Relaxed structures from a DFT study of SiH4 adsorbed on Si-terminated TaSi2(10-12) precovered with 6.5 I per nm²

They can include metastable forms and reference structures, such as a clean host or a free molecule. Learned potentials proposed many of the starting structures, and made any amorphous part.

A slab (H4I10Si61Ta27), relaxed in rev-vdW-DF2 with the first 45 atoms held:
102
Lattice="14.3049 0 0 -4.6427 10.6756 0 0 0 27.5" pbc="T T F"
Si 10.787 1.638 6
Si 6.519 2.264 6.038
Si -0.298 5.197 6
Si 9.74 5.822 6.038
Si 2.923 8.755 6
Si -1.344 9.381 6.038
Si 13.721 0.529 6.488
Si 2.636 4.087 6.488
Si 5.857 7.646 6.488
Ta 8.317 0.564 6.88
Si 4.068 1.101 6.86
Ta 11.538 4.123 6.88
Si 7.289 4.66 6.86
Ta 0.454 7.681 6.88
Si 10.509 8.218 6.86
Ta 0.257 3.004 7.31
Ta 3.478 6.563 7.31
Ta 6.698 10.121 7.31
Ta 1.67 0.107 7.74
Ta 4.891 3.665 7.74
Ta 8.112 7.224 7.74
Si 9.069 3.049 7.759
Si -2.015 6.607 7.759
Si 1.205 10.166 7.759
Si 12.182 1.921 8.132
Si 1.098 5.48 8.132
Si 4.319 9.038 8.132
Si 6.761 2.045 8.581
Si 2.493 2.671 8.62
Si 9.981 5.604 8.581
Si 5.714 6.229 8.62
Si -1.103 9.162 8.581
Si 8.935 9.788 8.62
Si 9.695 0.936 9.069
Si -1.389 4.494 9.069
Si 1.831 8.053 9.069
Si 0.042 1.508 9.442
Si 3.263 5.067 9.442
Si 6.483 8.625 9.442
Ta 4.291 0.971 9.461
Ta 7.512 4.53 9.461
Ta 10.733 8.088 9.461
Ta 10.536 3.411 9.891
Ta -0.548 6.97 9.891
Ta 2.672 10.528 9.891
Ta 11.955 0.528 10.276
Si 5.058 3.467 10.298
Ta 0.858 4.087 10.275
Si 8.263 6.999 10.323
Ta 4.095 7.643 10.299
Si -2.811 10.556 10.318
Si 8.196 2.318 10.683
Si 11.396 5.877 10.692
Si 0.319 9.423 10.684
Si 12.765 3.093 11.142
Si 1.707 6.613 11.144
Si 4.919 10.199 11.138
Si 2.572 2.4 11.171
Si 9.087 9.547 11.225
Si 5.891 6.039 11.294
Si 5.741 1.284 11.681
Si 8.9 4.903 11.719
Si -2.197 8.438 11.759
Ta 0.22 1.412 11.98
Ta 6.704 8.533 11.997
Ta 3.486 4.955 12.083
Si 10.395 1.886 12.206
Si -0.663 5.428 12.191
Si 2.541 9.004 12.163
Ta 3.314 0.199 12.441
Ta 6.529 3.781 12.37
Ta 9.734 7.35 12.407
Ta 7.956 0.838 12.81
Ta 11.152 4.391 12.814
Ta 0.088 7.942 12.811
Si 12.221 0.4 12.895
Si 4.149 2.587 12.922
Si 1.125 3.92 12.927
Si 4.371 7.605 12.949
Si -3.701 9.915 13.094
Si 7.403 6.3 13.292
Si 8.779 3.179 13.527
Si -2.253 6.676 13.507
Si 0.973 10.248 13.52
Si -1.127 2.965 13.734
Si 5.365 10.16 13.747
Si 2.182 6.677 13.766
I 4.896 4.19 14.729
I 9.61 8.691 15.068
I 2.834 0.869 15.235
I 6.866 0.505 15.527
I 10.093 4.036 15.529
I -0.958 7.557 15.522
I 7.026 6.492 15.888
I -0.629 2.629 16.202
I 5.911 10.23 16.235
I 2.632 6.578 16.298
H 7.315 3.192 17.86
H 5.035 4.024 18.032
H 5.558 1.756 18.738
Si 6.065 3.156 18.674
H 6.35 3.655 20.048

A slab (H4I10Si61Ta27), relaxed in rev-vdW-DF2 with the first 45 atoms held:
102
Lattice="14.3049 0 0 -4.6427 10.6756 0 0 0 27.5" pbc="T T F"
Si 10.787 1.638 6
Si 6.519 2.264 6.038
Si -0.298 5.197 6
Si 9.74 5.822 6.038
Si 2.923 8.755 6
Si -1.344 9.381 6.038
Si 13.721 0.529 6.488
Si 2.636 4.087 6.488
Si 5.857 7.646 6.488
Ta 8.317 0.564 6.88
Si 4.068 1.101 6.86
Ta 11.538 4.123 6.88
Si 7.289 4.66 6.86
Ta 0.454 7.681 6.88
Si 10.509 8.218 6.86
Ta 0.257 3.004 7.31
Ta 3.478 6.563 7.31
Ta 6.698 10.121 7.31
Ta 1.67 0.107 7.74
Ta 4.891 3.665 7.74
Ta 8.112 7.224 7.74
Si 9.069 3.049 7.759
Si -2.015 6.607 7.759
Si 1.205 10.166 7.759
Si 12.182 1.921 8.132
Si 1.098 5.48 8.132
Si 4.319 9.038 8.132
Si 6.761 2.045 8.581
Si 2.493 2.671 8.62
Si 9.981 5.604 8.581
Si 5.714 6.229 8.62
Si -1.103 9.162 8.581
Si 8.935 9.788 8.62
Si 9.695 0.936 9.069
Si -1.389 4.494 9.069
Si 1.831 8.053 9.069
Si 0.042 1.508 9.442
Si 3.263 5.067 9.442
Si 6.483 8.625 9.442
Ta 4.291 0.971 9.461
Ta 7.512 4.53 9.461
Ta 10.733 8.088 9.461
Ta 10.536 3.411 9.891
Ta -0.548 6.97 9.891
Ta 2.672 10.528 9.891
Ta 11.954 0.528 10.276
Si 5.058 3.467 10.298
Ta 0.859 4.088 10.276
Si 8.263 6.998 10.322
Ta 4.095 7.644 10.298
Si -2.811 10.556 10.318
Si 8.195 2.318 10.684
Si 11.396 5.877 10.691
Si 0.319 9.423 10.685
Si 12.765 3.093 11.141
Si 1.707 6.614 11.145
Si 4.919 10.199 11.138
Si 2.572 2.4 11.171
Si 9.087 9.547 11.223
Si 5.891 6.039 11.295
Si 5.741 1.284 11.682
Si 8.899 4.903 11.719
Si -2.197 8.438 11.758
Ta 0.22 1.412 11.98
Ta 6.703 8.533 11.997
Ta 3.487 4.957 12.084
Si 10.396 1.886 12.207
Si -0.661 5.428 12.19
Si 2.542 9.003 12.166
Ta 3.315 0.199 12.442
Ta 6.528 3.781 12.371
Ta 9.735 7.349 12.405
Ta 7.956 0.838 12.812
Ta 11.152 4.391 12.813
Ta 0.088 7.943 12.812
Si 12.222 0.398 12.895
Si 4.148 2.587 12.924
Si 1.127 3.921 12.927
Si 4.372 7.601 12.948
Si -3.701 9.915 13.092
Si 7.404 6.298 13.293
Si 8.78 3.179 13.526
Si -2.251 6.676 13.506
Si 0.973 10.25 13.522
Si -1.126 2.967 13.731
Si 5.366 10.16 13.746
Si 2.181 6.678 13.768
I 4.896 4.18 14.738
I 9.612 8.68 15.059
I 2.819 0.858 15.234
I 6.868 0.512 15.532
I 10.1 4.037 15.528
I -0.96 7.554 15.524
I 7.031 6.488 15.89
I -0.629 2.629 16.199
I 5.921 10.229 16.232
I 2.634 6.589 16.299
H -3.806 10.335 18.112
H 8.758 8.667 18.424
Si 9.387 9.891 19.001
H 13.01 0.295 19.106
H 9.928 9.575 20.353

A slab (H4I10Si61Ta27), relaxed in rev-vdW-DF2 with the first 45 atoms held:
102
Lattice="14.3049 0 0 -4.6427 10.6756 0 0 0 27.5" pbc="T T F"
Si 10.787 1.638 6
Si 6.519 2.264 6.038
Si -0.298 5.197 6
Si 9.74 5.822 6.038
Si 2.923 8.755 6
Si -1.344 9.381 6.038
Si 13.721 0.529 6.488
Si 2.636 4.087 6.488
Si 5.857 7.646 6.488
Ta 8.317 0.564 6.88
Si 4.068 1.101 6.86
Ta 11.538 4.123 6.88
Si 7.289 4.66 6.86
Ta 0.454 7.681 6.88
Si 10.509 8.218 6.86
Ta 0.257 3.004 7.31
Ta 3.478 6.563 7.31
Ta 6.698 10.121 7.31
Ta 1.67 0.107 7.74
Ta 4.891 3.665 7.74
Ta 8.112 7.224 7.74
Si 9.069 3.049 7.759
Si -2.015 6.607 7.759
Si 1.205 10.166 7.759
Si 12.182 1.921 8.132
Si 1.098 5.48 8.132
Si 4.319 9.038 8.132
Si 6.761 2.045 8.581
Si 2.493 2.671 8.62
Si 9.981 5.604 8.581
Si 5.714 6.229 8.62
Si -1.103 9.162 8.581
Si 8.935 9.788 8.62
Si 9.695 0.936 9.069
Si -1.389 4.494 9.069
Si 1.831 8.053 9.069
Si 0.042 1.508 9.442
Si 3.263 5.067 9.442
Si 6.483 8.625 9.442
Ta 4.291 0.971 9.461
Ta 7.512 4.53 9.461
Ta 10.733 8.088 9.461
Ta 10.536 3.411 9.891
Ta -0.548 6.97 9.891
Ta 2.672 10.528 9.891
Ta 11.941 0.523 10.268
Si 5.031 3.436 10.334
Si 8.272 7.003 10.305
Ta 4.092 7.643 10.305
Si -2.824 10.581 10.303
Ta 0.865 4.107 10.362
Si 8.179 2.303 10.698
Si 11.371 5.877 10.704
Si 0.335 9.428 10.701
Si 1.707 6.684 11.129
Si 4.918 10.215 11.129
Si 2.681 2.502 11.222
Si 12.808 3.117 11.219
Si 5.906 5.976 11.202
Si 9.099 9.557 11.201
Si 5.716 1.324 11.743
Si 8.912 4.932 11.729
Si -2.139 8.455 11.721
Ta 0.251 1.379 12.04
Ta 3.512 5.025 11.956
Ta 6.688 8.535 11.96
Si -0.77 5.477 12.115
Si 2.545 9.056 12.138
Si 10.41 1.879 12.178
Ta 3.325 0.216 12.349
Ta 6.567 3.779 12.401
Ta 9.759 7.366 12.386
Si 12.154 0.235 12.876
Ta 7.985 0.864 12.863
Ta 11.147 4.428 12.924
Si 4.412 7.514 12.894
Ta 0.158 7.974 12.855
Si 7.403 6.366 13.096
Si -3.706 9.832 13.089
Si 4.125 2.811 13.151
Si 1.303 5.279 13.29
Si -2.264 6.756 13.517
H 0.601 2.429 13.575
Si 8.889 3.19 13.554
Si 5.186 9.85 13.713
Si 0.967 10.402 13.709
Si 12.641 2.426 13.791
Si 1.927 1.478 14.129
Si 2.392 7.295 14.11
H 3.093 0.262 14.194
H 2.937 2.76 14.44
I 6.523 5.067 15.116
I 9.543 8.585 15.081
H 1.479 1.155 15.509
I -1.047 7.822 15.46
I 0.609 4.329 15.569
I 8.524 1.719 15.653
I 10.78 4.822 15.77
I 5.078 0.57 16.136
I 5.84 9.114 16.059
I 12.708 1.472 16.172
I 2.633 7.384 16.58

A slab (H4I10Si61Ta27), relaxed in rev-vdW-DF2 with the first 45 atoms held:
102
Lattice="14.3049 0 0 -4.6427 10.6756 0 0 0 27.5" pbc="T T F"
Si 10.787 1.638 6
Si 6.519 2.264 6.038
Si -0.298 5.197 6
Si 9.74 5.822 6.038
Si 2.923 8.755 6
Si -1.344 9.381 6.038
Si 13.721 0.529 6.488
Si 2.636 4.087 6.488
Si 5.857 7.646 6.488
Ta 8.317 0.564 6.88
Si 4.068 1.101 6.86
Ta 11.538 4.123 6.88
Si 7.289 4.66 6.86
Ta 0.454 7.681 6.88
Si 10.509 8.218 6.86
Ta 0.257 3.004 7.31
Ta 3.478 6.563 7.31
Ta 6.698 10.121 7.31
Ta 1.67 0.107 7.74
Ta 4.891 3.665 7.74
Ta 8.112 7.224 7.74
Si 9.069 3.049 7.759
Si -2.015 6.607 7.759
Si 1.205 10.166 7.759
Si 12.182 1.921 8.132
Si 1.098 5.48 8.132
Si 4.319 9.038 8.132
Si 6.761 2.045 8.581
Si 2.493 2.671 8.62
Si 9.981 5.604 8.581
Si 5.714 6.229 8.62
Si -1.103 9.162 8.581
Si 8.935 9.788 8.62
Si 9.695 0.936 9.069
Si -1.389 4.494 9.069
Si 1.831 8.053 9.069
Si 0.042 1.508 9.442
Si 3.263 5.067 9.442
Si 6.483 8.625 9.442
Ta 4.291 0.971 9.461
Ta 7.512 4.53 9.461
Ta 10.733 8.088 9.461
Ta 10.536 3.411 9.891
Ta -0.548 6.97 9.891
Ta 2.672 10.528 9.891
Ta 11.954 0.524 10.274
Si 5.061 3.456 10.312
Ta 0.864 4.088 10.278
Si 8.265 7 10.322
Ta 4.093 7.635 10.282
Si -2.799 10.569 10.324
Si 8.184 2.314 10.692
Si 11.394 5.876 10.693
Si 0.316 9.432 10.691
Si 12.77 3.091 11.142
Si 1.697 6.633 11.137
Si 4.915 10.185 11.138
Si 2.613 2.412 11.195
Si 9.093 9.551 11.23
Si 5.873 6.02 11.32
Si 5.694 1.321 11.742
Si 8.89 4.897 11.74
Si -2.196 8.454 11.768
Ta 0.234 1.421 11.978
Ta 3.471 4.948 11.992
Ta 6.707 8.527 11.991
Si 10.403 1.875 12.199
Si -0.667 5.42 12.185
Si 2.547 8.986 12.161
Ta 6.524 3.769 12.421
Ta 9.735 7.348 12.408
Ta 3.318 0.225 12.468
Ta 7.962 0.806 12.815
Ta 11.157 4.387 12.814
Ta 0.088 7.933 12.804
Si 12.235 0.398 12.888
Si 1.135 3.919 12.918
Si 4.366 7.515 12.932
Si 4.138 2.704 13.085
Si -3.694 9.927 13.107
Si 7.376 6.303 13.308
Si 8.797 3.146 13.528
Si -2.247 6.68 13.504
Si 0.982 10.227 13.524
Si -1.135 2.952 13.74
Si 2.11 6.511 13.734
Si 5.396 10.16 13.735
I 5.418 3.586 15.116
I 9.603 8.685 15.058
I 2.818 0.756 15.271
I 7.005 0.218 15.547
I 10.063 4.085 15.525
I -0.95 7.547 15.522
I 6.9 6.601 15.834
I -0.605 2.654 16.203
I 2.567 6.131 16.207
I 6.009 10.352 16.216
H 10.885 6.64 17.845
H 9.06 8.08 18.556
H 8.936 5.676 18.932
Si 9.844 6.857 18.891
H 10.504 7.031 20.215

A slab (H4I10Si61Ta27), relaxed in rev-vdW-DF2 with the first 45 atoms held:
102
Lattice="14.3049 0 0 -4.6427 10.6756 0 0 0 27.5" pbc="T T F"
Si 10.787 1.638 6
Si 6.519 2.264 6.038
Si -0.298 5.197 6
Si 9.74 5.822 6.038
Si 2.923 8.755 6
Si -1.344 9.381 6.038
Si 13.721 0.529 6.488
Si 2.636 4.087 6.488
Si 5.857 7.646 6.488
Ta 8.317 0.564 6.88
Si 4.068 1.101 6.86
Ta 11.538 4.123 6.88
Si 7.289 4.66 6.86
Ta 0.454 7.681 6.88
Si 10.509 8.218 6.86
Ta 0.257 3.004 7.31
Ta 3.478 6.563 7.31
Ta 6.698 10.121 7.31
Ta 1.67 0.107 7.74
Ta 4.891 3.665 7.74
Ta 8.112 7.224 7.74
Si 9.069 3.049 7.759
Si -2.015 6.607 7.759
Si 1.205 10.166 7.759
Si 12.182 1.921 8.132
Si 1.098 5.48 8.132
Si 4.319 9.038 8.132
Si 6.761 2.045 8.581
Si 2.493 2.671 8.62
Si 9.981 5.604 8.581
Si 5.714 6.229 8.62
Si -1.103 9.162 8.581
Si 8.935 9.788 8.62
Si 9.695 0.936 9.069
Si -1.389 4.494 9.069
Si 1.831 8.053 9.069
Si 0.042 1.508 9.442
Si 3.263 5.067 9.442
Si 6.483 8.625 9.442
Ta 4.291 0.971 9.461
Ta 7.512 4.53 9.461
Ta 10.733 8.088 9.461
Ta 10.536 3.411 9.891
Ta -0.548 6.97 9.891
Ta 2.672 10.528 9.891
Ta 11.947 0.526 10.289
Si 5.066 3.44 10.314
Ta 0.859 4.099 10.296
Si 8.265 7.015 10.313
Ta 4.088 7.636 10.281
Si -2.82 10.578 10.321
Si 8.182 2.301 10.698
Si 11.406 5.861 10.703
Si 0.351 9.44 10.707
Si 2.662 2.443 11.124
Si 1.696 6.638 11.139
Si 4.914 10.195 11.146
Si 12.791 3.09 11.183
Si 5.871 6.005 11.3
Si 9.098 9.583 11.256
Si 5.719 1.314 11.743
Si 8.916 4.952 11.694
Si -2.114 8.453 11.675
Ta 3.477 4.96 11.971
Ta 6.704 8.512 11.995
Ta 0.294 1.438 12.132
Si 10.389 1.909 12.198
Si -0.69 5.446 12.203
Si 2.546 8.998 12.208
Ta 3.354 0.281 12.446
Ta 6.563 3.767 12.392
Ta 9.767 7.376 12.368
Ta 0.126 7.987 12.799
Si 12.113 0.274 12.915
Ta 7.983 0.875 12.857
Si 1.107 3.977 12.919
Ta 11.146 4.447 12.919
Si 4.32 7.381 12.906
Si 4.147 2.72 13.056
Si -3.593 9.811 13.067
Si 7.425 6.268 13.276
Si -2.239 6.778 13.49
Si 8.858 3.27 13.566
Si 1.934 6.313 13.73
Si 5.029 9.716 13.704
Si 12.769 2.541 13.77
Si 1.078 10.274 13.822
H 0.423 1.364 14.027
H 4.134 0.202 14.15
Si 2.03 1.395 14.395
H 2.185 2.778 14.988
I 9.557 8.724 15.036
I 5.442 3.318 15.128
I -1.028 7.805 15.437
H 1.856 0.505 15.591
I 8.713 1.797 15.628
I 11.002 4.816 15.725
I 7.438 6.087 15.829
I 13.117 1.871 16.237
I 2.374 5.809 16.172
I 5.321 9.148 16.157
I 1.235 10.211 16.414

A slab (H4I10Si61Ta27), relaxed in rev-vdW-DF2 with the first 45 atoms held:
102
Lattice="14.3049 0 0 -4.6427 10.6756 0 0 0 27.5" pbc="T T F"
Si 10.787 1.638 6
Si 6.519 2.264 6.038
Si -0.298 5.197 6
Si 9.74 5.822 6.038
Si 2.923 8.755 6
Si -1.344 9.381 6.038
Si 13.721 0.529 6.488
Si 2.636 4.087 6.488
Si 5.857 7.646 6.488
Ta 8.317 0.564 6.88
Si 4.068 1.101 6.86
Ta 11.538 4.123 6.88
Si 7.289 4.66 6.86
Ta 0.454 7.681 6.88
Si 10.509 8.218 6.86
Ta 0.257 3.004 7.31
Ta 3.478 6.563 7.31
Ta 6.698 10.121 7.31
Ta 1.67 0.107 7.74
Ta 4.891 3.665 7.74
Ta 8.112 7.224 7.74
Si 9.069 3.049 7.759
Si -2.015 6.607 7.759
Si 1.205 10.166 7.759
Si 12.182 1.921 8.132
Si 1.098 5.48 8.132
Si 4.319 9.038 8.132
Si 6.761 2.045 8.581
Si 2.493 2.671 8.62
Si 9.982 5.604 8.581
Si 5.714 6.229 8.62
Si -1.103 9.162 8.581
Si 8.935 9.788 8.62
Si 9.695 0.936 9.069
Si -1.389 4.494 9.069
Si 1.831 8.053 9.069
Si 0.042 1.508 9.442
Si 3.263 5.067 9.442
Si 6.483 8.625 9.442
Ta 4.291 0.971 9.461
Ta 7.512 4.53 9.461
Ta 10.733 8.088 9.461
Ta 10.536 3.411 9.891
Ta -0.548 6.97 9.891
Ta 2.672 10.528 9.891
Ta 11.954 0.524 10.274
Si 5.061 3.457 10.311
Ta 0.864 4.088 10.278
Si 8.266 7 10.322
Ta 4.093 7.636 10.283
Si -2.799 10.568 10.325
Si 8.185 2.314 10.692
Si 11.394 5.876 10.694
Si 0.316 9.431 10.691
Si 12.77 3.091 11.142
Si 1.698 6.633 11.138
Si 4.915 10.185 11.138
Si 2.611 2.411 11.194
Si 9.094 9.551 11.232
Si 5.873 6.021 11.32
Si 5.695 1.32 11.741
Si 8.89 4.898 11.741
Si -2.196 8.454 11.768
Ta 0.233 1.42 11.979
Ta 3.472 4.949 11.992
Ta 6.706 8.527 11.991
Si 10.403 1.876 12.2
Si -0.666 5.42 12.186
Si 2.547 8.986 12.161
Ta 6.525 3.769 12.418
Ta 9.736 7.347 12.408
Ta 3.318 0.224 12.467
Ta 7.962 0.807 12.815
Ta 11.158 4.388 12.815
Ta 0.088 7.933 12.804
Si 12.234 0.397 12.889
Si 1.136 3.918 12.918
Si 4.366 7.516 12.933
Si 4.136 2.701 13.078
Si -3.694 9.926 13.111
Si 7.377 6.304 13.31
Si 8.796 3.148 13.53
Si -2.246 6.68 13.503
Si 0.981 10.227 13.523
Si -1.134 2.951 13.74
Si 2.111 6.511 13.735
Si 5.393 10.159 13.736
I 5.406 3.6 15.105
I 9.603 8.68 15.062
I 2.825 0.759 15.272
I 6.997 0.23 15.544
I 10.068 4.088 15.526
I -0.949 7.546 15.524
I 6.902 6.595 15.836
I -0.602 2.648 16.201
I 2.57 6.132 16.209
I 5.999 10.353 16.218
H 7.763 2.996 17.964
H 5.639 1.943 18.502
H 5.842 4.369 18.555
Si 6.546 3.082 18.823
H 6.943 3.017 20.257

A slab (H4I10Si61Ta27), relaxed in rev-vdW-DF2 with the first 45 atoms held:
102
Lattice="14.3049 0 0 -4.6427 10.6756 0 0 0 27.5" pbc="T T F"
Si 10.787 1.638 6
Si 6.519 2.264 6.038
Si -0.298 5.197 6
Si 9.74 5.822 6.038
Si 2.923 8.755 6
Si -1.344 9.381 6.038
Si 13.721 0.529 6.488
Si 2.636 4.087 6.488
Si 5.857 7.646 6.488
Ta 8.317 0.564 6.88
Si 4.068 1.101 6.86
Ta 11.538 4.123 6.88
Si 7.289 4.66 6.86
Ta 0.454 7.681 6.88
Si 10.509 8.218 6.86
Ta 0.257 3.004 7.31
Ta 3.478 6.563 7.31
Ta 6.698 10.121 7.31
Ta 1.67 0.107 7.74
Ta 4.891 3.665 7.74
Ta 8.112 7.224 7.74
Si 9.069 3.049 7.759
Si -2.015 6.607 7.759
Si 1.205 10.166 7.759
Si 12.182 1.921 8.132
Si 1.098 5.48 8.132
Si 4.319 9.038 8.132
Si 6.761 2.045 8.581
Si 2.493 2.671 8.62
Si 9.981 5.604 8.581
Si 5.714 6.229 8.62
Si -1.103 9.162 8.581
Si 8.935 9.788 8.62
Si 9.695 0.936 9.069
Si -1.389 4.494 9.069
Si 1.831 8.053 9.069
Si 0.042 1.508 9.442
Si 3.263 5.067 9.442
Si 6.483 8.625 9.442
Ta 4.291 0.971 9.461
Ta 7.512 4.53 9.461
Ta 10.733 8.088 9.461
Ta 10.536 3.411 9.891
Ta -0.548 6.97 9.891
Ta 2.672 10.528 9.891
Ta 11.953 0.518 10.261
Si 5.022 3.448 10.318
Ta 0.874 4.085 10.347
Si 8.288 7.007 10.319
Ta 4.087 7.632 10.281
Si -2.809 10.584 10.347
Si 8.167 2.331 10.677
Si 11.365 5.885 10.68
Si 0.312 9.439 10.72
Si 1.709 6.678 11.136
Si 4.926 10.203 11.118
Si 12.796 3.101 11.207
Si 5.925 6.01 11.201
Si 9.104 9.533 11.205
Si 2.642 2.457 11.336
Si 5.69 1.39 11.709
Si 8.87 4.908 11.727
Si -2.181 8.435 11.722
Ta 0.197 1.372 12.019
Ta 3.546 5.006 11.96
Ta 6.691 8.535 11.958
Si 10.375 1.874 12.145
Si -0.827 5.455 12.099
Si 2.597 9.005 12.116
Ta 6.5 3.811 12.398
Ta 9.792 7.332 12.426
Ta 3.351 0.176 12.485
Ta 7.979 0.843 12.787
Ta 11.102 4.42 12.793
Si 12.142 0.257 12.87
Si 4.392 7.515 12.884
Ta 0.114 7.997 12.892
Si 1.262 4.764 13.007
Si 7.411 6.381 13.114
Si -3.729 9.86 13.104
Si 4.17 2.769 13.293
Si 1.1 10.335 13.432
Si 8.773 3.157 13.487
Si -2.143 6.635 13.731
Si 5.201 9.904 13.708
Si 12.405 2.433 13.838
Si 2.272 6.795 13.904
H 3.074 0.391 14.321
I 0.732 2.735 14.564
H 0.029 8.172 14.747
Si -1.046 9.498 14.814
I 6.233 5.198 15.026
I 9.381 8.605 15.073
H -2.291 8.937 15.389
I 7.011 0.488 15.499
I 9.834 4.323 15.454
I 3.963 2.721 15.906
H -0.317 10.066 15.985
I 5.492 8.979 16.076
I -1.538 6.157 16.207
I 12.144 1.498 16.256
I 2.512 6.42 16.368

A slab (I10Si60Ta27), relaxed in rev-vdW-DF2 with the first 45 atoms held:
97
Lattice="14.3049 0 0 -4.6427 10.6756 0 0 0 27.5" pbc="T T F"
Si 10.787 1.638 6
Si 6.519 2.264 6.038
Si -0.298 5.197 6
Si 9.74 5.822 6.038
Si 2.923 8.755 6
Si -1.344 9.381 6.038
Si 13.721 0.529 6.488
Si 2.636 4.087 6.488
Si 5.857 7.646 6.488
Ta 8.317 0.564 6.88
Si 4.068 1.101 6.86
Ta 11.538 4.123 6.88
Si 7.289 4.66 6.86
Ta 0.454 7.681 6.88
Si 10.509 8.218 6.86
Ta 0.257 3.004 7.31
Ta 3.478 6.563 7.31
Ta 6.698 10.121 7.31
Ta 1.67 0.107 7.74
Ta 4.891 3.665 7.74
Ta 8.112 7.224 7.74
Si 9.069 3.049 7.759
Si -2.015 6.607 7.759
Si 1.205 10.166 7.759
Si 12.182 1.921 8.132
Si 1.098 5.48 8.132
Si 4.319 9.038 8.132
Si 6.761 2.045 8.581
Si 2.493 2.671 8.62
Si 9.981 5.604 8.581
Si 5.714 6.229 8.62
Si -1.103 9.162 8.581
Si 8.935 9.788 8.62
Si 9.695 0.936 9.069
Si -1.389 4.494 9.069
Si 1.831 8.053 9.069
Si 0.042 1.508 9.442
Si 3.263 5.067 9.442
Si 6.483 8.625 9.442
Ta 4.291 0.971 9.461
Ta 7.512 4.53 9.461
Ta 10.733 8.088 9.461
Ta 10.536 3.411 9.891
Ta -0.548 6.97 9.891
Ta 2.672 10.528 9.891
Ta 11.954 0.528 10.276
Si 5.057 3.468 10.298
Ta 0.858 4.087 10.275
Si 8.263 6.998 10.322
Ta 4.096 7.643 10.298
Si -2.811 10.556 10.318
Si 8.196 2.318 10.683
Si 11.396 5.877 10.691
Si 0.319 9.423 10.684
Si 12.765 3.093 11.141
Si 1.707 6.613 11.144
Si 4.919 10.199 11.138
Si 2.572 2.399 11.17
Si 9.086 9.547 11.224
Si 5.89 6.039 11.296
Si 5.742 1.284 11.681
Si 8.9 4.903 11.719
Si -2.197 8.438 11.759
Ta 0.22 1.412 11.98
Ta 6.704 8.533 11.997
Ta 3.486 4.957 12.086
Si 10.395 1.886 12.206
Si -0.662 5.428 12.19
Si 2.542 9.003 12.165
Ta 3.314 0.198 12.441
Ta 6.528 3.78 12.371
Ta 9.734 7.35 12.406
Ta 7.956 0.838 12.811
Ta 11.152 4.391 12.814
Ta 0.088 7.943 12.811
Si 12.22 0.399 12.895
Si 4.148 2.587 12.921
Si 1.125 3.92 12.926
Si 4.373 7.603 12.947
Si -3.702 9.915 13.093
Si 7.404 6.298 13.292
Si 8.78 3.178 13.526
Si -2.253 6.676 13.507
Si 0.973 10.25 13.521
Si -1.13 2.959 13.733
Si 5.363 10.156 13.746
Si 2.183 6.684 13.767
I 4.888 4.186 14.732
I 9.608 8.689 15.066
I 2.823 0.862 15.233
I 6.867 0.515 15.531
I 10.101 4.033 15.527
I -0.958 7.552 15.522
I 7.033 6.48 15.889
I -0.631 2.621 16.2
I 5.911 10.217 16.232
I 2.639 6.602 16.297
